DFT results

crystal & system & functional & remark & result \\
\hline
Ge-H oxidation of the Ge model cluster Ge(GeH$_{3}$)$_{3}$-H by HO$_{2}$⁻(aq) & +3 explicit H2O, 1 M etchant, 1-step oxidation & ωB97M-V/SMD//B3LYP-D4 & this method missed its lab check; probably too high, as this functional overestimates saddles with a long O-O bond; ωB97M-V's barriers for Ge and SiGe are far above those from measured etch rates & maximum Gibbs energy rise from the reactants or any minimum to a later transition state at 25 °C 127.7 kJ/mol; lg(k/s⁻¹) per bond from Eyring theory at 25 °C and c(etchant) = 1 mol/L -9.6; common logarithm of the per-bond second-order rate constant k$_{2}$ in L mol⁻¹ s⁻¹ (Eyring theory, 25 °C, infinite dilution) -9.6 \\
the aqueous cleavage of the Ge-Sn bond of GeH2(OH)-SnH3 (a cluster model of GeSn) by OH⁻ & 3 further explicit waters, etchant at 1 mol/L, direct path with no adduct & ωB97M-V/C-PCM//B3LYP-D4 & this method missed its lab check & maximum Gibbs energy rise from the reactants or any minimum to a later transition state at 25 °C 72.7 kJ/mol; lg(k/s⁻¹) per bond from Eyring theory at 25 °C and c(etchant) = 1 mol/L 0.1 \\
SiH$_{2}$(SiH$_{3}$)-SiH$_{3}$ + HF$_{2}$⁻ + NH$_{4}$⁺ (aqueous Si–Si cleavage, Si cluster model) & 3 additional explicit water molecules, 1 M preassociated etchant, direct pathway without an adduct, not the lowest pathway found & r2SCAN-D4/SMD//B3LYP-D4 & this method missed its lab check & maximum Gibbs energy rise from the reactants or any minimum to a later transition state at 25 °C 107.5 kJ/mol \\
the aqueous cleavage of the Zn-O bond of Zn(OH)(H2O)2-OZn(OH)(H2O)2 (a cluster model of an oxide of In, Ga, Zn or Sn, such as IGZO or ITO) by HCl & 3 further explicit waters, etchant at 1 mol/L, its parts already together, a path on which the metal first binds the new group & ωB97M-V/C-PCM//B3LYP-D4 & this method missed its lab check; the metal has fewer neighbors than in many solids, so may react far more easily than its film; the metal may hold too few waters; ωB97M-V's barriers on metals are below measured ones; forms with a further bridge, which can be much lower, were left out & maximum Gibbs energy rise from the reactants or any minimum to a later transition state at 25 °C 43.2 kJ/mol; log10 of the reaction rate per bond in 1/s from the Eyring equation at 25 °C with the preassociated etchant complex at 1 M 5.2 \\
cleavage of the Zr–O bond by aqueous OH⁻ in the Zr(OH)$_{3}$-OZr(OH)$_{3}$ cluster model of ZrO$_{2}$ & extra explicit H2O: 3, etchant: 1 mol/L, reaction type: hydrolysis & r2SCAN-D4/SMD//B3LYP-D4 & this method missed its lab check; the metal has fewer neighbors than in many solids, so may react far more easily than its film; the metal may hold too few waters; ωB97M-V's barriers on metals are below measured ones; forms with a further bridge, which can be much lower, were left out & maximum Gibbs energy rise from the reactants or any minimum to a later transition state at 25 °C 40.4 kJ/mol; lg(k/s⁻¹) per bond from Eyring theory at 25 °C and c(etchant) = 1 mol/L 5.7 \\
Si–Ge bond cleavage in Si(GeH$_{3}$)(OH)$_{2}$-GeH$_{3}$ (SiGe cluster model) by OH⁻ and N(CH$_{3}$)$_{4}$⁺ in aqueous solution & 3 additional explicit water molecules, 1 M preassociated etchant, associative pathway & ωB97M-V/SMD//B3LYP-D4 & this method missed its lab check; ωB97M-V's barriers for Ge and SiGe are far above those from measured etch rates & maximum Gibbs energy rise from the reactants or any minimum to a later transition state at 25 °C 50.4 kJ/mol; log10 of the reaction rate per bond in 1/s from the Eyring equation at 25 °C with the preassociated etchant complex at 1 M 4.0 \\
the aqueous cleavage of the Si-Cl bond of Si(SiH3)3-Cl (a cluster model of silicon after a halogen's etch) by acid hydrolysis with H3O⁺ & 3 further explicit waters, etchant at 1 mol/L, associative path & LC-ωPBE-D3(BJ)/SMD//B3LYP-D4 & this method missed its lab check; probably too high, as the hydronium must stay beside the bond & maximum Gibbs energy rise from the reactants or any minimum to a later transition state at 25 °C 81.1 kJ/mol; lg(k/s⁻¹) per bond from Eyring theory at 25 °C and c(etchant) = 1 mol/L -1.4 \\
aqueous oxidation of the Ge-Ge bond of Ge(GeH3)(OH)2-GeH3 (a cluster model of germanium) by peracetic acid with HF & stepwise oxidation by 1 molar preassociated etchant with 3 added explicit waters & ωB97M-V/C-PCM//B3LYP-D4 & this method missed its lab check; B3LYP-D4 and ωB97M-V disagree, so the saddle may be misplaced; probably too high, as this functional overestimates saddles with a long O-O bond; ωB97M-V's barriers for Ge and SiGe are far above those from measured etch rates & maximum Gibbs energy rise from the reactants or any minimum to a later transition state at 25 °C 93.8 kJ/mol; log10 of the reaction rate per bond in 1/s from the Eyring equation at 25 °C with the preassociated etchant complex at 1 M -3.6 \\
aqueous cleavage of the Si-N bond of Si(NH2)2-NH in the ring Si(NH2)2NH(SiH2NH) (a cluster model of silicon nitride) by F⁻ & associative attack at 1 molar etchant, with 3 more water molecules included explicitly & PBE0-D3(BJ)/SMD//B3LYP-D4 & this method missed its lab check; ωB97M-V's Si-N barriers are far below those from measured etch rates & maximum Gibbs energy rise from the reactants or any minimum to a later transition state at 25 °C 57.3 kJ/mol; lg(k/s⁻¹) per bond from Eyring theory at 25 °C and c(etchant) = 1 mol/L 2.8 \\
the aqueous oxidation of the Si-Si bond of Si(OSiH3)(SiH3)(OH)-SiH3 (a cluster model of silicon with oxygen) by H2O2 & 3 further explicit waters, etchant at 1 mol/L, an alternative to the lowest path found, multistep oxidation & LC-ωPBE-D3(BJ)/SMD//B3LYP-D4 & this method missed its lab check & maximum Gibbs energy rise from the reactants or any minimum to a later transition state at 25 °C 126.2 kJ/mol \\
aqueous cleavage of the Sb-O bond of Sb(OH)2-OSb(OH)2 (a cluster model of the native oxide of a III-V compound of Sb) by OH⁻ & plus 3 explicit H2O, etchant conc. 1 M, proceeding associatively on a path other than the lowest found & ωB97M-V/SMD//B3LYP-D4 & this method missed its lab check & maximum Gibbs energy rise from the reactants or any minimum to a later transition state at 25 °C 31.7 kJ/mol \\
water attack facilitated by NH$_{3}$(aq) on the SiN_x model cluster Si(NH$_{2}$)$_{2}$F-NHSiH$_{3}$ with rupture of the Si–N bond & plus 3 explicit H2O, etchant conc. 1 M, proceeding associatively on a path other than the lowest found & r2SCAN-D4/SMD//B3LYP-D4 & this method missed its lab check; ωB97M-V's Si-N barriers are far below those from measured etch rates & maximum Gibbs energy rise from the reactants or any minimum to a later transition state at 25 °C 50.5 kJ/mol \\
F⁻-mediated splitting of AlF$_{2}$(H$_{2}$O)-OAl(OH)$_{2}$(H$_{2}$O) (Al$_{2}$O$_{3}$ model cluster) at its Al–O bond under aqueous conditions & 3 additional explicit H₂O, etchant at 1 mol L⁻¹, path starting with binding of the new group at the metal center & ωB97M-V/SMD//B3LYP-D4 & this method missed its lab check; the metal has fewer neighbors than in many solids, so may react far more easily than its film; the metal may hold too few waters; ωB97M-V's barriers on metals are below measured ones; forms with a further bridge, which can be much lower, were left out & maximum Gibbs energy rise from the reactants or any minimum to a later transition state at 25 °C 38.5 kJ/mol; lg(k/s⁻¹) per bond from Eyring theory at 25 °C and c(etchant) = 1 mol/L 6.0 \\
aqueous reaction of OH⁻ with the borosilicate glass model cluster SiF$_{3}$-OB(OH)$_{3}$⁻ to break the Si-O bond & 3 additional explicit water molecules, 1 M etchant, associative mechanism, second alternative to the lowest pathway found & ωB97M-V/SMD//B3LYP-D4 & this method missed its lab check; continuum solvation is poor at so high a charge & maximum Gibbs energy rise from the reactants or any minimum to a later transition state at 25 °C 65.1 kJ/mol \\
Si–O bond breaking by HF$_{2}$⁻(aq) in the Si(OH)$_{3}$-OB(OH)$_{2}$ cluster model of borosilicate glass & associative attack at 1 molar etchant, with 3 more water molecules included explicitly & ωB97M-V/C-PCM//B3LYP-D4 & this method missed its lab check & maximum Gibbs energy rise from the reactants or any minimum to a later transition state at 25 °C 34.6 kJ/mol; lg(k/s⁻¹) per bond from Eyring theory at 25 °C and c(etchant) = 1 mol/L 6.7 \\
aqueous-phase rupture of the Ge–O linkage in Ge(OH)$_{3}$-OSi(OH)$_{3}$, a cluster mimicking the oxide on SiGe, by the HF$_{2}$⁻ anion & associative attack at 1 molar etchant, with 3 more water molecules included explicitly & r2SCAN-D4/SMD//B3LYP-D4 & this method missed its lab check & overall free-energy barrier ΔG‡ (25 °C, largest climb from the reactants or any earlier minimum, even an off-pathway one) 28.0 kJ/mol; lg(k/s⁻¹) per bond from Eyring theory at 25 °C and c(etchant) = 1 mol/L 7.9 \\